{"compound": "monoclinic HfO2", "space_group": "P21/c", "system": "Ba on Hf's site next to interstitial Cu, charge +1, spin 1, about C1 symmetry, nucleus: O with 2 Hf at 2.01 to 2.05 Å, 1 O at 2.04 Å and 1 Ba at 2.44 Å, 3.82 Å from the atom with the most spin", "method": "HSE06", "oxygen-17 hyperfine interaction tensor eigenvalue closest to zero [MHz]": 5.45, "¹⁷O principal hyperfine coupling constant (middle by magnitude) [MHz]": 6.14, "¹⁷O HFC principal value Aii (greatest in magnitude) [MHz]": -108, "A_iso^core(¹⁷O) [MHz]": 32.5}